[r2SCAN on r2SCAN+rVV10 geometries] SiOₓ (amorphous, x = 1.75, cell formula Si40O70), reaction Si-O + NH3 → Si-NH2 + H-O of one molecule with one Si-O bond, one typical site, bond length 1.63 Å, attacked Si bound to 3 O and 1 Si, leaving O bound to 2 Si with a bond angle of 147° (remark: the same calculation in r2SCAN+rVV10 missed its lab check on reaction energies; the glass is a bond-switching model; other bonds change too; the attacked bond doesn't fully break): energy of reaction from the separated gas molecule and glass, negative when energetically favored = 1.32 eV
[PBE0-D3(BJ)] gas-phase reaction Hf(CF3)(OMe)3 → Hf(CF3)(OMe)2 + OMe: initial-state Hf-O bond length for the ligand that is lost = 1.898 Å, sum of Wiberg-Mayer bond orders to the leaving ligand = 1.04, relaxed force constant of the bond that breaks = 434 N/m, QTAIM charge of the leaving ligand in the reactant = -0.64 e, vertical electronic dissociation energy (unrelaxed fragments) = 533 kJ mol⁻¹
[B2GP-PLYP-D3(BJ)//ωB97X-D3(BJ)] gas-phase dissociative ionization e⁻ + TMCTS → C4H15O4Si4 (SMILES C[Si]1O[SiH](C)O[SiH](C)O[SiH](C)O1) + H⁺ + 2 e⁻, parent molecule: 2,4,6,8-tetramethylcyclotetrasiloxane (remark: not checked against measurements): thermochemical threshold at 0 K = 17.54 eV
[RPBE//r2SCAN+rVV10] clean Cu(110), reaction BuSH → SBu* + H* (by S-H scission; BuSH = butanethiol), 1.08 nm² periodic slab model (remark: not checked against measurements): reaction energy from the separated reactants to the adsorbed products, with the surface annealed = -0.56 eV
[r2SCAN+rVV10] freestanding HfO2 membrane with (110) faces and 8 cation layers, derived from the monoclinic P21/c polymorph, double-sided H2O adsorption, 1 per side per 38 Å² cell (remark: not checked against measurements): mean effective coordination number CN_eff for cation plane 1 from the top surface and its counterpart from the bottom surface = 5.9, mean effective coordination number CN_eff for cation plane 2 from the top surface and its counterpart from the bottom surface = 6.7, mean effective coordination number CN_eff for cation plane 3 from the top surface and its counterpart from the bottom surface = 6.7, mean effective coordination number CN_eff for cation plane 4 from the top surface and its counterpart from the bottom surface = 6.7
[scalar-relativistic CCSD(T)] an isolated pair of neutral Cl and Rh atoms, lowest electronic state found, head-on collision, by centre-of-mass energy (remark: not checked against measurements): classical turning point at 1000 eV = 0.557 Å, classical turning point at 3000 eV = 0.3815 Å
[r2SCAN-D4/SMD//B3LYP-D4] the aqueous oxidation of the Ge-Si bond of GeH(SiH3)2-SiH3 (a cluster model of SiGe) by HO2⁻, 3 further explicit waters, etchant at 1 mol/L, an alternative to the lowest path found, multistep oxidation (remark: this method missed its lab check; ωB97M-V's barriers for Ge and SiGe are far above those from measured etch rates): Gibbs free energy of activation ΔG‡ at 25 °C for the greatest climb from the reactants or any previously reached minimum = 35.5 kJ mol⁻¹
[PBEsol ΔSCF on HSE06 geometries] Si(001)/nitrided SiO2/HfO2 stack, Si atom (bonded to 4 O at 1.58 to 1.65 Å; 2.9 Å into the amorphous SiO2 from the SiO2/HfO2 interface nearest the channel's lower face) in a stack (remark: atoms' shifts narrowly missed their lab check; one small model of the interface; the frozen core made Si's shifts 12% too large in test molecules; includes this model's interface dipole): E_B − ⟨E_B⟩ for Si 2p (average taken inside the Si layer) = 3.86 eV, initial-state shift ΔE_B of the Si 2p level relative to its mean in the interior of the silicon = 1.88 eV, final-state contribution to the Si 2p core-level shift relative to the mean line inside the silicon = 1.98 eV